Calculated properties

Formula & Space group & Method & Result & measured \\
\hline
K3IrCl6 & P21/c & DFT (r2SCAN) & volumetric mass density 3.12 g/cm3; E_compound − E_competing phases 22 meV/atom; cohesive energy (E_coh) 3.39 eV atom⁻¹ & - \\
Pb3ZnGe5O14 & P321 & DFT (r2SCAN) & volumetric mass density 6.77 g/cm3; E_compound − E_competing phases 31 meV/atom; cohesive energy (E_coh) 4.67 eV atom⁻¹ & - \\
KHf2N3 & P-3m1 & r²SCAN+rVV10 & volumetric mass density 8.83 g/cm3; cohesive energy (E_coh) 6.46 eV atom⁻¹ & - \\
HfPdPb & P4mm & r²SCAN+rVV10 & volumetric mass density 12.48 g/cm3; E_compound − E_competing phases 136 meV/atom; cohesive energy (E_coh) 5.13 eV atom⁻¹; density of states at the Fermi level 0.66 per eV per atom & - \\
CaSiAs2 & I-42d & DFT (r2SCAN) & volumetric mass density 3.75 g/cm3; cohesive energy (E_coh) 3.82 eV atom⁻¹ & - \\
CsIr2P2 & I4/mmm & DFT (PBE) & volumetric mass density 8.40 g/cm3; E_compound − E_competing phases -203 meV/atom; cohesive energy (E_coh) 5.13 eV atom⁻¹; density of states at the Fermi level 0.24 per eV per atom & - \\
LaBiGeO6 & P312 & r²SCAN+rVV10 & volumetric mass density 6.90 g/cm3; E_compound − E_competing phases 35 meV/atom; cohesive energy (E_coh) 5.21 eV atom⁻¹ & - \\
CsHg & R-3m & r²SCAN+rVV10 & volumetric mass density 5.05 g/cm3; cohesive energy (E_coh) 0.99 eV atom⁻¹; density of states at the Fermi level 0.586 per eV per atom & CsHg (KHg type, triclinic, P-1): density = 5.91 g/cm³ \\
SrTiF6 & R-3m & DFT (r2SCAN) & volumetric mass density 4.01 g/cm3; E_compound − E_competing phases -72 meV/atom; cohesive energy (E_coh) 5.40 eV atom⁻¹ & - \\
Ti2Cd2O & P-3m1 & DFT (r2SCAN) & volumetric mass density 7.26 g/cm3; E_compound − E_competing phases 88 meV/atom; cohesive energy (E_coh) 3.97 eV atom⁻¹; density of states at the Fermi level 0.33 per eV per atom & - \\
Cs2Pt3AgTl4 & P6/mmm & DFT (r2SCAN) & volumetric mass density 7.41 g/cm3; cohesive energy (E_coh) 3.15 eV atom⁻¹; density of states at the Fermi level 0.506 per eV per atom & - \\
LiMo6S8 & P1 & DFT (r2SCAN) & volumetric mass density 5.09 g/cm3; cohesive energy (E_coh) 4.82 eV atom⁻¹; density of states at the Fermi level 0.554 per eV per atom & - \\
IrBe & Pm-3m & DFT (r2SCAN) & volumetric mass density 15.48 g/cm3; cohesive energy (E_coh) 6.04 eV atom⁻¹; density of states at the Fermi level 0.566 per eV per atom & - \\
Fe2AsP & P21/m & DFT (r2SCAN) & volumetric mass density 7.15 g/cm3; E_compound − E_competing phases 31 meV/atom; cohesive energy (E_coh) 4.15 eV atom⁻¹; density of states at the Fermi level 0.10 per eV per atom & - \\
HgAs2O3 & P6/mmm & optB86b-vdW & volumetric mass density 4.80 g/cm3; E_compound − E_competing phases 157 meV/atom & - \\
monoclinic Ga2S3 & - & r²SCAN+rVV10 & volumetric mass density 3.65 g/cm3; E_compound − E_competing phases -36 meV/atom; cohesive energy (E_coh) 3.87 eV atom⁻¹ & density = 3.7 g/cm³ (monoclinic, 298 K), cohesive energy = 3.92 eV per atom (heats of formation) \\
Na3LiMo2O8 & C2/c & DFT (r2SCAN) & volumetric mass density 3.61 g/cm3; E_compound − E_competing phases 17 meV/atom; cohesive energy (E_coh) 5.01 eV atom⁻¹ & - \\
Cs5ScTh(AsO4)4 & P3m1 & DFT (r2SCAN) & volumetric mass density 4.49 g/cm3; cohesive energy (E_coh) 4.81 eV atom⁻¹ & - \\
L12 PtAu3 & - & r²SCAN+rVV10 & volumetric mass density 19.61 g/cm3; cohesive energy (E_coh) 4.36 eV atom⁻¹; density of states at the Fermi level 0.404 per eV per atom & - \\
Ti4Cd5N3 & R3m & DFT (r2SCAN) & volumetric mass density 7.50 g/cm3; cohesive energy (E_coh) 4.22 eV atom⁻¹; density of states at the Fermi level 0.409 per eV per atom & - \\
BaSc2Se4 & Pnma & r²SCAN+rVV10 & volumetric mass density 5.03 g/cm3; E_compound − E_competing phases -48 meV/atom; cohesive energy (E_coh) 5.21 eV atom⁻¹ & - \\
Na3FeO4 & Fmm2 & r²SCAN+U & volumetric mass density 3.14 g/cm3 & - \\
GdCu4Al8 & I4/mmm & DFT (r2SCAN) & volumetric mass density 5.34 g/cm3; E_compound − E_competing phases -11 meV/atom; cohesive energy (E_coh) 4.06 eV atom⁻¹; density of states at the Fermi level 0.25 per eV per atom & - \\
Tb3NS3 & Pnma & DFT (r2SCAN) & volumetric mass density 6.56 g/cm3; E_compound − E_competing phases 3 meV/atom & - \\